crystal	symmetry	system	theory	remark	result
splitting of Ru(C2H5)(CO)* into co-products Ru(CO)* and C2H5* on the (10-11) face of ruthenium	-	-	RPBE//rev-vdW-DF2	-	ETS − EIS, with the adsorbed reactant as initial state 0.41 eV
amorphous In-Ga-Zn-O (In:Ga:Zn = 1:2:1)	-	18 In atoms, defect-free, quenched sample 4	r2SCAN	such values missed their lab check, which had only other elements; a learned potential made the glass	average absolute nuclear quadrupole coupling constant C_Q of ¹¹⁵In across all sites 195 MHz; average magnitude of C_Q(¹¹⁵In) for the 7 In atoms bonded to 5 O 211 MHz; average magnitude of C_Q(¹¹⁵In) for the 11 In atoms bonded to 6 O 185 MHz
gas-phase reaction SbMe3 + H2O → SbMe2(OH) + CH4	-	-	r2SCAN-D4//PBE0-D3(BJ)	not checked against measurements	ΔH(298 K) of reaction -50.6 kJ mol⁻¹
the second intermediate in the aqueous cleavage of the Si-Si bond of SiH2-SiH2 in the ring SiH2(SiH2)5 (a cluster model of amorphous silicon) by water	-	3 further explicit waters, in pure water, associative path; at this point: with the bond broken and a new group on the center	ωB97M-V/SMD//B3LYP-D4	-	IAO charge on the central Si atom 0.85 e; IAO-derived partial atomic charge on the Si being displaced -0.33 e; Wiberg bond order (WBO) of the new silicon–oxygen bond 0.71
monoclinic hafnia	-	pair made of Al substituting for Hf and a H interstitial defect, charge -1, spin 1/2, about C1 symmetry, nucleus: Hf with 7 O at 2.06 to 2.28 Å, 3.27 Å from the atom with the most spin	r2SCAN on HSE06 geometries	this charge is never the stable one	Voronoi spin population of the atom 0.095 electrons
monoclinic IGZO	P2/m	pair made of Al substituting for Zn and a F interstitial defect, Ga and Zn ordered in rows, charge 0, atom: F with 1 Al at 1.83 Å, 1 Ga at 1.90 Å, 1 Zn at 2.11 Å and 3 O at 2.28 to 2.33 Å, part of the defect	HSE06 ΔSCF on r2SCAN geometries	such values missed their lab check, which had only other elements	F 1s core-level binding energy shift relative to substitutional F on the O site in charge state +1 -0.63 eV
orthorhombic titanium monosilicide	Pnma	F substituting for Ti in an off-center position	RPBE + defect scattering theory	not checked against measurements; only the initial slope, as a whole at.% may add far less; another form has nearly the same energy	average residual resistivity per at.% over crystal directions, dilute limit 97.9 μΩ cm per at.%
adsorbed cyclic C(CH2CH3)CH2CH2CH2CH2 on the CoAl(110) surface exposing both Al and Co	-	-	rev-vdW-DF2	this method missed its lab check; some starts fell apart, so it may be short-lived	ΔE_form (ref. CH4(g) and H2(g)) 5.00 eV
O interstitial in amorphous Ga-Zn-O (Ga:Zn = 1:5)	-	at a site where it rests at charge 0 as a peroxide ion, with O bonded to Zn at 2.01 Å, Zn at 2.05 Å, Zn at 2.08 Å, and O bonded to Zn at 2.00 Å, Zn at 2.14 Å	HSE06 (relaxed in HSE06)	a learned potential made the glass; not checked against measurements, and a related check on crystals missed; one site in one model; includes a lasting rearrangement of the glass	transition level (0/2−) above Ev 1.46 eV
pre-reaction complex of the gas-phase reaction Si(CH3)3(OCH3) + SiF(OH)(OSiH3)2 → Si(CH3)3(OSiF(OSiH3)2) + CH3OH	-	singlet; second reactant: a molecular model of a silanol beside a fluoride; surface modeled: silica	PW6B95-D3(BJ)//ωB97X-D3(BJ)	not checked against measurements	298 K enthalpy referenced to the isolated reactants -38.6 kJ mol⁻¹
WCl5 at the H-terminated 4H-SiC(0001) surface, one H atom per topmost Si	-	coverage 1.02 per nm², intact	r2SCAN+rVV10	not checked against measurements	adsorption energy (negative if bound) -0.36 eV
Al2O3 film on a cation-terminated (001) In0.5Ga0.5As substrate	-	O atom (bonded to 3 Al at 1.77 to 2.12 Å; 2.8 Å from the defect's centre; 2.7 Å into the amorphous Al2O3 from the interface) at an O vacancy (charge 0; 3.3 Å into the amorphous Al2O3 from the interface) in a stack	r2SCAN ΔSCF on HSE06 geometries	atoms' shifts narrowly missed their lab check; one small model of the interface; the alloy is an ordered stand-in	O 1s BE shift vs. the same atom without the defect 0.46 eV
Al adatom on Al/Y-terminated D019 Al3Y(10-10)	-	ideal cut, lowest-energy termination	r2SCAN	not checked against measurements	E_f,eff (300 °C, stoichiometric bulk reference) 0.19 eV
C2/m β-Ga2O3 with 2.78% F-for-O substitution (1.6×10²¹ dopants per cm³)	-	periodic array of neutral dopants, site beside 3 Ga (1 of them tetrahedral), at the undoped r2SCAN lattice, site symmetry m, no spin-orbit coupling	TASK on r2SCAN geometries	the same calculation in HSE06 missed its lab check; another form is close in energy, and other methods may prefer it	theoretical band-gap change ΔEg for jellium electron doping of the pure host to the same carrier concentration -0.056 eV; increase in the absorption threshold energy on adding the same number of electrons to the undoped host in jellium 1.247 eV; m*e,opt of the undoped host at matched carrier density with jellium compensation 0.490 m_e; unscreened plasma energy Ep of the undoped host with an equal conduction-electron density on a uniform positive background 2.11 eV
monoclinic gallium(III) oxide	C2/m	β-gallia-type structure, axes b < c < a, β = 104°, in shear on (100) along [010], other stresses relaxed	r2SCAN	past the first instability in r2SCAN	τ_true at shear strain γ = 15.8% 14.5 GPa
AlMe2(OiPr) adsorbed on bare Ni(111)	-	coverage 1.20 per nm², reacted: split into AlC4H10O (on Ni) and CH3 (on Ni), 1 Al-C bond opened	r2SCAN+rVV10	this method missed its lab check; counts from the monomer, though the vapour can be largely dimers; other products may be lower	energy of reactive adsorption from the gas phase, negative for exothermic adsorption -2.55 eV